DFT results

[transition-state theory on r2SCAN+rVV10] clean Ru(0001) surface, reaction [C4H7O2]* + HfCl4 → Cl* + [C4H7O2]HfCl3* at a full inhibitor layer of butanoic acid (bound by nPrCOOH → C4H7O2* + ½ H2; 6.3 per nm²), less one molecule per cell,, supercell area 1.57 nm², p_gas = 10 Pa (remark: not checked against measurements; from a constrained structure, not a true saddle; the product can fall back, so it assumes a further step that takes 1 s; the top may be a constrained point on the way into the layer; with estimated vibrations): log10 of the site-normalised net rate (s⁻¹) at 150 °C, parallel reactions not considered = -14.9, log10 of the site-normalised net rate (s⁻¹) at 250 °C, parallel reactions not considered = -14.1, log10 of the site-normalised net rate (s⁻¹) at 350 °C, parallel reactions not considered = -13.9
[a collision-limit estimate on ωB97M(2)//PBE0-D3(BJ) with Lindemann falloff] gas-phase reaction WOBr4 → WBr4 + O (remark: not checked against measurements): log₁₀ kub (s⁻¹), upper bound at T = 300 °C and p(N2) = 100 Pa = -36.3
[r2SCAN ΔSCF] InGaZnO4 (amorphous, low density, 5.24 g/cm³), Zn atom (neighbours O at 1.87, 1.90 and 1.92 Å; nearest metal Ga at 3.15 Å; 2.96 Å from the defect) at an O vacancy (charge +2; the missing O was bonded to 1 In and 2 Zn; nearest metals Zn at 2.2 Å, In at 2.4 Å, Zn at 3.0 Å, Ga at 3.1 Å and Ga at 3.2 Å) (remark: not checked against measurements; a learned potential made the glass; without the cell's charged background, about 0.2 eV higher per unit of positive charge): Zn 2p core-level shift (CLS) from the mean Zn binding energy in the pristine film = 1.24 eV
[RPBE//r2SCAN+rVV10] otherwise hydrogen-covered silicon (110) surface, reaction AsH2C(CH3)3(g) → AsHC(CH3)3* + H* (dissociative adsorption) at two top atoms that surface each other across a trough (bare Si and bare Si), lateral cell area of 1.25 nm² (remark: not checked against measurements; that state lies past the path's highest saddle): adsorption energy prior to reaction, negative for binding = -0.31 eV
[r2SCAN+rVV10//rev-vdW-DF2] surface reaction N(CH3)2_ads → CH3NCH2_ads + H_ads on single-crystal Mo(110) (remark: not checked against measurements): reaction energy E_rxn, non-interacting separate adsorbates = -0.91 eV
[B2GP-PLYP-D3(BJ)//ωB97X-D3(BJ)] gas-phase dissociative electron attachment e⁻ + Sn(OH)(dmamp) → Sn(OH)⁻ + dmamp, dmamp: 1-dimethylamino-2-methyl-2-propoxo (remark: not checked against measurements): thermochemical threshold at 0 K = 3.63 eV
[HSE06 (partly with r2SCAN force constants) + T-matrix and Boltzmann transport] wurtzite AlN [P6_3mc, #186], iron interstitial (Fe(i)), neutral defect with 2 unpaired electrons, concentration 1 × 10²⁰ cm⁻³, directionally averaged (remark: the same calculation in r2SCAN missed its lab check; leaves out scattering by the defect's spin or reorientation): lattice thermal conductivity at 300 K with defect scattering from force-constant changes only (defect mass neglected) = 194 W/(m·K)
[transition-state theory with Eckart tunneling on r2SCAN-D4//ωB97X-D3(BJ)] gas-phase silylation reaction TiF4 + Si2Cl6 → Ti(SiCl3)F3 + SiCl3F (remark: not checked against measurements; a far lower saddle may exist; another path may be far faster): log10(k∞/cm³ molecule⁻¹ s⁻¹) at 100 °C = -41.3, log10(k∞/cm³ molecule⁻¹ s⁻¹) at 200 °C = -35.7, log10(k∞/cm³ molecule⁻¹ s⁻¹) at 300 °C = -32.0, log10(k∞/cm³ molecule⁻¹ s⁻¹) at 400 °C = -29.4
[r2SCAN+rVV10] a-SiO2 surface at a coverage of 4.1 OH/nm², band of the bend of OH bonded to Si (mixed with the antisymmetric Si-O stretch of O bonded to two Si; the 2nd highest in wavenumber of 3 such; one mode per cell) at the reacting site before the step O-H* + O-SiMe2(NMe2)* → (O)2SiMe2* + HNMe2 (earlier: SiMe2(NMe2)2 binds at O-H and loses NMe2 as HNMe2), A_cell = 1.5 nm² (remark: not checked against measurements; one small patch, and a learned potential made the glass): IR intensity per cell with the field normal to the surface = 140 km/mol
[LC-ωPBE] SiO2 on Si(001), Si dangling bond (backed by three Si, a model of the Pb1 centre) near the interface, 0.6 Å into the Si from interface 2, total charge 0, reaction: Si• + H2 → Si-H + H (remark: one path at one site in one model; the products have a lower arrangement; the same calculation in HSE06 missed its lab check): ΔEFS vs. DB⁰ + H2(g) = 1.04 eV
[DD-RSH-CAM] 2H-MoS2 [P6_3/mmc, #194], substitutional lead on the molybdenum site (PbMo): highest thermodynamically stable charge state = 0.00 e, q_min (lowest stable charge state) = -2 e
[optB88-vdW//rev-vdW-DF2] I/RuAl(100) adlayer system with atomic I on the Al termination, lateral cell area: 1.07 nm² (remark: not checked against measurements): mean reaction energy per adsorbate for forming the adlayer from I2(g), at 6.5 nm⁻² = -1.80 eV, mean reaction energy per adsorbate for forming the adlayer from I2(g), at 7.4 nm⁻² = -1.58 eV, mean reaction energy per adsorbate for forming the adlayer from I2(g), at 8.4 nm⁻² = -1.41 eV
[DFT-LDA] rutile TiO2, (001) film strained 25% of the way to the lattice of MoO2, space group I212121, the ideal rutile cell's axes a ≤ b (remark: not checked against measurements; its symmetry isn't settled): lattice parameter a = 4.617 Å, lattice constant b = 4.617 Å, lattice parameter c = 2.894 Å, volume per f.u. = 30.85 Å^3
[hybrid DFT (HSE06)] β-Si3N4, substitutional antimony on the nitrogen site (SbN), N site surrounded by 3 Si atoms averaging 1.74 Å away, m_tot(q = -2) = 0 μB, m_tot(q = -3) = 1 μB (remark: it has rearranged away from the named sites; one charge is never the lowest (negative U); such barriers missed their lab check, and real ones can be far lower): ΔEb for electron capture, q = -2 (classical, from potential energy curves along the configuration coordinate) = 0.05 eV, Eb (Marcus), electron capture, q = -2 = 0.05 eV
[PBE0-D3(BJ)//ωB97X-D3(BJ)] gas-phase dissociative electron attachment e⁻ + GaH(OMe)2 → Ga(OMe)2⁻ + H (remark: not checked against measurements): thermochemical threshold at 0 K = 1.12 eV
[r2SCAN-D4/SMD//B3LYP-D4] aqueous H2O2 etch step on an oxidized Ti nitride surface (cluster Ti(OH)3-NHTi(OH)3, Ti-N bond broken, O-O bond kept), 3 additional explicit water molecules, 1 M etchant, pathway in which the metal first binds the incoming group (remark: this method missed its lab check; includes the metal's uptake of water; the metal may hold too few waters; forms with a further bridge, which can be much lower, were left out): ΔG_TS4 relative to the sum of the isolated reactants (Ti-N scission, T = 25 °C) = -39.2 kJ/mol, G(product complex) − G(separated reactants) at 25 °C = -93.4 kJ/mol
[CCSD(T)//PBE0-D3(BJ)] the gas-phase reaction WCl5 + SiH4 → WHCl4 + SiH3Cl (remark: not checked against measurements; spin-orbit coupling is treated only roughly): heat of reaction at 298 K (ΔH, negative if exothermic) = 4.6 kJ/mol
[rev-vdW-DF2] ZnCl2 adsorbed on the Rh(111) surface (remark: some starts fell apart, so it may be short-lived): smallest bond length between Zn of the adsorbate and Rh of the surface = 2.53 Å, smallest bond length between Cl of the adsorbate and Rh of the surface = 2.49 Å, Zn–Cl bond length in the adsorbate = 2.28 Å
[optB86b-vdW on r2SCAN geometries] cubic Ir [Fm-3m, #225], Mo solute (remark: the same calculation in r2SCAN missed its lab check on differences between solutes; this route is in doubt): equilibrium activation energy for diffusion by the vacancy mechanism, relative to its most stable site = 4.66 eV
[a collision-limit estimate on CCSD(T)//PBE0-D3(BJ)] gas-phase reaction SnMe2F2 → SnMeF2 + Me (remark: not checked against measurements): upper-limit estimate of log10(k∞ / s⁻¹) at T = 200 °C = -13.8, upper-limit estimate of log10(k∞ / s⁻¹) at T = 300 °C = -8.2, upper-limit estimate of log10(k∞ / s⁻¹) at T = 400 °C = -4.2
[r2SCAN+rVV10] amorphous HfO2 with 6.7×10¹⁴ OH/cm², reaction O-H* + HfCp(NMe2)3 → O-Hf(C5H5)(NMe2)2* + HNMe2 (HfCp(NMe2)3 = (cyclopentadienyl)tris(dimethylamido)hafnium), slab cell with a surface area of 1.19 nm² (remark: one patch of a glass that a learned potential made): length of the new Hf-O bond in the product = 2.20 Å
[RPBE on r2SCAN geometries] Na atom inserted into amorphous TiN, optimized from starting points in the largest free-volume pockets, avg. over sites (remark: the same calculation in r2SCAN missed its lab check; a learned potential made the glass; the glass settled further at some sites; single hops understate the barrier to diffusion): single-hop diffusion barrier, easiest hop = 1.81 eV, solution energy at the saddle point of the lowest-barrier hop, relative to bulk Na = 2.96 eV
[TASK] near-interface oxygen vacancy in a-Al2O3/a-InGa3Zn2O8, distance to interface 2 = 0.4 Å, in a-Al2O3, nearest neighbors 2 × Al, 1 × Ga, 1 × In (remark: one site in one model; shallow levels aren't counted; includes a wider rearrangement of the stack; a lower structure may be missing): Fermi-level-independent charge state in the band gap of amorphous InGa3Zn2O8 = 2 e
[hybrid DFT (HSE06)] wurtzite GaN [P6_3mc, #186], substitutional cobalt on the gallium site (CoGa), charge -1, spin 3/2, about C3v symmetry, nucleus: Ga with 4 N at 1.91 to 1.97 Å, 3.17 Å from the atom with the most spin, mean of 3 alike: ⁶⁹Ga nuclear quadrupole coupling eQV_zz/h = -13.3 MHz, η = 0.34, spin-up minus spin-down electron count in the atom's Voronoi cell = 0.004 electrons, s-projected spin magnetization within the atom's PAW sphere = 0.001 electrons, local p-channel spin population (PAW-sphere projection) = 0.002 electrons, d-orbital spin population in the atom's PAW sphere = 0.001 electrons